Simulation summary

lutetium-doped HfO2 in the polar Pca2_1 phase, Lu on 6.25% of cation sites with compensating V_O on 1.56% of O sites, on a (001) polar-phase template at 0% epitaxial strain, in its own energetically favored orientation, one Hf30Lu2O63 quasirandom configuration | r²SCAN+rVV10 | effective coordination number of Lu: 6.3 | mean bond length of Lu: 2.214 Å | effective coordination number of Hf: 6.7 | mean bond length of Hf: 2.129 Å | effective coordination number of O: 3.4 | mean bond length of O: 2.132 Å
Lu:ZrO2 in the antipolar Pbca phase, 6.25 cation% Lu, with compensating V_O on 1.56% of O sites, on a (001) polar-phase template at 0% epitaxial strain, in its own energetically favored orientation, one Zr30Lu2O63 quasirandom configuration | r²SCAN+rVV10 | effective coordination number of Lu: 6.4 | mean bond length of Lu: 2.216 Å | effective coordination number of Zr: 6.8 | mean bond length of Zr: 2.145 Å | effective coordination number of O: 3.4 | mean bond length of O: 2.147 Å